DFT results

gaseous Ru(PF3)5, 10 Pa in 100 Pa of N2 by unimolecular rate theory on r2SCAN-D4//PBE0-D3(BJ) (remark: the same calculation in ωB97M-V missed its lab check on main-group rates) → log10 of the upper limit to the total single-step unimolecular decomposition rate in s⁻¹ at 100 °C -6.2, log10 of the upper limit to the total single-step unimolecular decomposition rate in s⁻¹ at 200 °C -0.7, log10 of the upper limit to the total single-step unimolecular decomposition rate in s⁻¹ at 300 °C 2.9, log10 of the upper limit to the total single-step unimolecular decomposition rate in s⁻¹ at 400 °C 5.3, lower bound on the temperature at which the total one-step unimolecular decomposition rate reaches 0.01 s⁻¹ 170 °C
gaseous CuO, 10 Pa in 100 Pa of N2 by unimolecular rate theory on r2SCAN-D4//PBE0-D3(BJ) (remark: the same calculation in ωB97M-V missed its lab check on main-group rates) → log10 of the upper limit to the total single-step unimolecular decomposition rate in s⁻¹ at 100 °C -37.1, log10 of the upper limit to the total single-step unimolecular decomposition rate in s⁻¹ at 200 °C -27.8, log10 of the upper limit to the total single-step unimolecular decomposition rate in s⁻¹ at 300 °C -21.8, log10 of the upper limit to the total single-step unimolecular decomposition rate in s⁻¹ at 400 °C -17.6
gaseous RuOF3, 10 Pa in 100 Pa of N2 by unimolecular rate theory on ωB97M-V//PBE0-D3(BJ) (remark: this method missed its lab check on main-group rates; a ground state's spin is unsure) → log10 of the upper limit to the total single-step unimolecular decomposition rate in s⁻¹ at 100 °C -24.1, log10 of the upper limit to the total single-step unimolecular decomposition rate in s⁻¹ at 200 °C -16.0, log10 of the upper limit to the total single-step unimolecular decomposition rate in s⁻¹ at 300 °C -10.9, log10 of the upper limit to the total single-step unimolecular decomposition rate in s⁻¹ at 400 °C -7.4, lower bound on the temperature at which the total one-step unimolecular decomposition rate reaches 0.01 s⁻¹ 665 °C
gaseous W(CH3)6, 10 Pa in 100 Pa of N2 by unimolecular rate theory on ωB97M-V//PBE0-D3(BJ) (remark: this method missed its lab check on main-group rates) → log10 of the upper limit to the total single-step unimolecular decomposition rate in s⁻¹ at 100 °C -1.3, log10 of the upper limit to the total single-step unimolecular decomposition rate in s⁻¹ at 200 °C 3.1, log10 of the upper limit to the total single-step unimolecular decomposition rate in s⁻¹ at 300 °C 5.5, log10 of the upper limit to the total single-step unimolecular decomposition rate in s⁻¹ at 400 °C 6.3, lower bound on the temperature at which the total one-step unimolecular decomposition rate reaches 0.01 s⁻¹ 90 °C
gaseous Al(acac)I2, 10 Pa in 100 Pa of N2, acac: acetylacetonate by unimolecular rate theory on CCSD(T)//PBE0-D3(BJ) (remark: the same calculation in ωB97M-V missed its lab check on main-group rates; faster routes may be missing) → log10 of the upper limit to the total single-step unimolecular decomposition rate in s⁻¹ at 100 °C -28.2, log10 of the upper limit to the total single-step unimolecular decomposition rate in s⁻¹ at 200 °C -18.3, log10 of the upper limit to the total single-step unimolecular decomposition rate in s⁻¹ at 300 °C -12.6, log10 of the upper limit to the total single-step unimolecular decomposition rate in s⁻¹ at 400 °C -8.6, lower bound on the temperature at which the total one-step unimolecular decomposition rate reaches 0.01 s⁻¹ 670 °C
gaseous SiI2(CH3)2, 10 Pa in 100 Pa of N2 by unimolecular rate theory on ωB97M-V//PBE0-D3(BJ) (remark: this method missed its lab check on main-group rates; faster routes may be missing) → log10 of the upper limit to the total single-step unimolecular decomposition rate in s⁻¹ at 100 °C -26.7, log10 of the upper limit to the total single-step unimolecular decomposition rate in s⁻¹ at 200 °C -17.4, log10 of the upper limit to the total single-step unimolecular decomposition rate in s⁻¹ at 300 °C -11.4, log10 of the upper limit to the total single-step unimolecular decomposition rate in s⁻¹ at 400 °C -7.1, lower bound on the temperature at which the total one-step unimolecular decomposition rate reaches 0.01 s⁻¹ 580 °C
gaseous BH2OCH(CH2N(CH3)2)(CH3), 10 Pa in 100 Pa of N2 by unimolecular rate theory on CCSD(T)//PBE0-D3(BJ) (remark: the same calculation in ωB97M-V missed its lab check on main-group rates; faster routes may be missing) → log10 of the upper limit to the total single-step unimolecular decomposition rate in s⁻¹ at 100 °C -23.2, log10 of the upper limit to the total single-step unimolecular decomposition rate in s⁻¹ at 200 °C -14.6, log10 of the upper limit to the total single-step unimolecular decomposition rate in s⁻¹ at 300 °C -8.5, log10 of the upper limit to the total single-step unimolecular decomposition rate in s⁻¹ at 400 °C -4.3, lower bound on the temperature at which the total one-step unimolecular decomposition rate reaches 0.01 s⁻¹ 470 °C
gaseous CHCCHCCHCHO, 10 Pa in 100 Pa of N2 by unimolecular rate theory on CCSD(T)//PBE0-D3(BJ) (remark: the same calculation in ωB97M-V missed its lab check on main-group rates; faster routes may be missing) → log10 of the upper limit to the total single-step unimolecular decomposition rate in s⁻¹ at 100 °C -21.9, log10 of the upper limit to the total single-step unimolecular decomposition rate in s⁻¹ at 200 °C -13.2, log10 of the upper limit to the total single-step unimolecular decomposition rate in s⁻¹ at 300 °C -7.6, log10 of the upper limit to the total single-step unimolecular decomposition rate in s⁻¹ at 400 °C -3.7, lower bound on the temperature at which the total one-step unimolecular decomposition rate reaches 0.01 s⁻¹ 455 °C